DFT results

[r²SCAN+U] LaMn₃Cr₄O₁₂ [Im3̄, no. 204], calculated at 600 K: phonon frequency below which 50% of the heat is carried = 70 cm⁻¹, phonon frequency below which 90% of the heat is carried = 245 cm⁻¹
[r²SCAN] Sc₃Sn [Pmmn, no. 59]: number of interstitial electrons per formula unit = 0.03
[HSE06+SOC] ReP3 [Pnma], holes: maximum power factor per unit relaxation time (PF/τ) at 600 K = 9.9 ×10¹⁰ W/(m K² s)
[r²SCAN+SOC] Fe₅Rh₆Cu [Cmmm, no. 65]: Cu orbital magnetic moment (spin quantization axis along b) = 0.003 μB, Cu orbital moment for magnetization along the a axis = 0.002 μB
[r²SCAN] PuS₂ [P4/nmm, no. 129]: T_lum (film thickness 10 nm) = 53 %
[HSE06+SOC] LaAuSb2 [P4/nmm], electrons: maximum power factor per unit relaxation time (PF/τ) at 300 K = 5.7 ×10¹⁰ W/(m K² s), maximum power factor per unit relaxation time (PF/τ) at 600 K = 17 ×10¹⁰ W/(m K² s), maximum power factor per unit relaxation time (PF/τ) at 900 K = 24 ×10¹⁰ W/(m K² s)
[r²SCAN+rVV10] La₃AuN [Ima2, no. 46]: electric field gradient Vzz at Au = -5.52 ×10²¹ V/m², EFG asymmetry (Au) = 0.39, magnitude of the Au quadrupole coupling constant = 73.0 MHz, highest zero-field quadrupole resonance frequency of the Au nuclei = 37.4 MHz
[r²SCAN] Ag2HgGeSeS3 [Cm]: rms displacement of Ge along the a axis at 298 K = 0.106 Å, rms vibrational amplitude of Ge in the b direction at 298 K = 0.106 Å, root-mean-square displacement of germanium along the c axis at 298 K = 0.110 Å, rms displacement of Se along the a axis at 298 K = 0.122 Å, rms vibrational amplitude of Se in the b direction at 298 K = 0.203 Å, root-mean-square displacement of selenium along the c axis at 298 K = 0.140 Å
[r²SCAN] Th2OsInPb [P21/m], 189Os Mössbauer spectrum: Os quadrupole coupling constant = -27.42 mm/s, electric field gradient Vzz at Os = -38.5 ×10²¹ V/m², EFG asymmetry (Os) = 0.65
[r²SCAN] MgAu₁₀ [C2/m, no. 12]: EFG asymmetry (Mg) = 0.27
[HSE06+SOC] ordered MgTe₀.₅S₀.₅ [I4̄2d, no. 122], electrons: max. power factor/τ (Seebeck magnitude ≥ 100 μV/K, T = 300 K) = 1.9 ×10¹⁰ W/(m K² s), max. power factor/τ (Seebeck magnitude ≥ 100 μV/K, T = 600 K) = 22 ×10¹⁰ W/(m K² s)
[r²SCAN with hybrid band edges] GaP with a SrO overlayer (remark: a learned potential made the glass; this method failed its lab check): electron barrier height = 0.543 eV
[r²SCAN+rVV10] AuSO₄ [P1̄, no. 2], calculated at 300 K: median mean free path (MFP) of heat-conducting phonons = 10 nm, median phonon lifetime (heat-carrying modes) = 6.8 ps
[r²SCAN+rVV10] film of Fe(110) on NbP(001) (remark: the work of separation and contact potential missed their lab checks): shortest interfacial contact distance = 2.24 Å, work function of Fe minus that of NbP = 0.52 eV
[r²SCAN] rhombohedral perovskite LaAlO₃, nitrogen incorporated on the oxygen sublattice paired with strontium incorporated on the lanthanum sublattice (remark: N_O–Sr_La(+6) may not be converged; N_O–Sr_La(+5) may not be converged): (6+/5+) level relative to the valence band maximum = -0.61 eV
[r²SCAN with HSE06 band edges] AgMoO₂(PO₄) [P2₁/c, no. 14], sulfur incorporated on the oxygen sublattice, 4e site at (0.04, 0.16, 0.76), most favorable growth conditions for the defect: charge-state +1 formation energy (EF at the VB maximum) = 0.18 eV
[r²SCAN] HfTiIr2 [Cmcm]: electric field gradient Vzz at Ir = -4.85 ×10²¹ V/m², EFG asymmetry (Ir) = 0.34, magnitude of the Ir quadrupole coupling constant = 95.7 MHz, highest zero-field quadrupole resonance frequency of the Ir nuclei = 48.8 MHz
[r²SCAN] LaYIr4Si4 [P4/mmm]: electric field gradient Vzz at Ir = -5.27 ×10²¹ V/m², EFG asymmetry (Ir) = 0.05, magnitude of the Ir quadrupole coupling constant = 104 MHz, highest zero-field quadrupole resonance frequency of the Ir nuclei = 52.0 MHz
[r²SCAN+rVV10 shifted to the HSE06 gap] Rb₂SnBr₃Cl [Immm, no. 71]: threshold energy for direct absorption of 10 per micrometer = 2.14 eV
[HSE06+SOC] alpha-Ag₃VO₄: carrier concentration n = p in the undoped material at 900 K = 9.7e+14 cm⁻³
[r²SCAN] ZrNiCu [Cmcm, no. 63], neutral zirconium monovacancy, Zr-rich (remark: ends as Cu on Zr's site beside a vacancy of Cu): change in total magnetic moment = 0.0 μB
[r²SCAN] berthierite (FeSb₂S₄): average on-site IFC (Fe) = 71 N/m, average on-site IFC (Sb) = 127 N/m, average on-site IFC (S) = 102 N/m
[r²SCAN+SOC] NiPt₈Au₂ [C2/m, no. 12]: MAE density = 0.38 MJ/m³, magnetocrystalline anisotropy energy = 0.40 meV per magnetic atom
[r²SCAN] Mg₂Ir₂Al [P4/mbm, no. 127], 193Ir Mössbauer spectrum: electric quadrupole splitting at the iridium nucleus = -1.42 mm/s, electric field gradient Vzz at Ir = -9.10 ×10²¹ V/m², EFG asymmetry (Ir) = 0.26